When LiCl·H2O (space group Cmcm, orthorhombic) is calculated with r²SCAN, the √⟨u²⟩ per Cartesian component for Li at 0 K is 0.109 Å, the √⟨u²⟩ per Cartesian component for O at 0 K is 0.073 Å, the √⟨u²⟩ per Cartesian component for H at 0 K is 0.148 Å and the √⟨u²⟩ per Cartesian component for Cl at 0 K is 0.064 Å.
When RbNbOBr4 (space group C2, monoclinic) is calculated with r2SCAN+rVV10, the vibrational contribution to the free energy at 50 K is 29 meV/atom, the vibrational contribution to the free energy at 100 K is 23 meV/atom, the vibrational contribution to the free energy at 200 K is -3 meV/atom, the vibrational contribution to the free energy at 298 K is -40 meV/atom, the vibrational contribution to the free energy at 600 K is -195 meV/atom and the vibrational contribution to the free energy at 1000 K is -459 meV/atom.
We ran r2SCAN + spin-orbit coupling on electrons in SrLa5F17 (space group P1) (remark: The electrons are so heavy that they may hop rather than move in bands, which the calculation assumes) and found that its Seebeck coefficient (1e+18 cm⁻³ doping, 600 K) is -879 μV K⁻¹, its Seebeck coefficient (1e+19 cm⁻³ doping, 600 K) is -681 μV K⁻¹, its Seebeck coefficient (1e+20 cm⁻³ doping, 600 K) is -482 μV K⁻¹ and its Seebeck coefficient (1e+21 cm⁻³ doping, 600 K) is -283 μV K⁻¹.
When Na2TiI6 (space group P21/c) is calculated with r²SCAN, the explicit (electron-phonon) part of the temperature derivative of the energy gap at 300 K is -0.74 meV/K, the band gap ZPR at fixed lattice parameters is -131 meV and the electron-phonon renormalization of the band gap at 300 K (fixed lattice) is -295 meV.
We ran r2SCAN+U on Ca2HfWO6 (space group P2_1/c, monoclinic) and found that its √⟨u²⟩ per Cartesian component for Ca at 0 K is 0.049 Å, its √⟨u²⟩ per Cartesian component for Hf at 0 K is 0.027 Å, its √⟨u²⟩ per Cartesian component for W at 0 K is 0.026 Å and its √⟨u²⟩ per Cartesian component for O at 0 K is 0.057 Å.
We ran HSE06 + spin-orbit coupling on CB electrons in ScIrSi (space group Pnma, orthorhombic) and found that its Seebeck coefficient (1e+18 cm⁻³ doping, 300 K) is 11 μV K⁻¹, its Seebeck coefficient (1e+19 cm⁻³ doping, 300 K) is 10 μV K⁻¹, its Seebeck coefficient (1e+20 cm⁻³ doping, 300 K) is 5 μV K⁻¹ and its Seebeck coefficient (1e+21 cm⁻³ doping, 300 K) is -39 μV K⁻¹.
When Ca3Y3AgS8 (space group R-3m) is calculated with r²SCAN, the average on-site IFC (Ag) is 9 N/m, the average on-site IFC (Ca) is 82 N/m, the average on-site IFC (Y) is 130 N/m and the average on-site IFC (S) is 94 N/m.
We ran r²SCAN on SrPdGeN (space group P4/nmm, tetragonal) and found that its bulk resistivity at room temperature is 35.0 uOhm cm.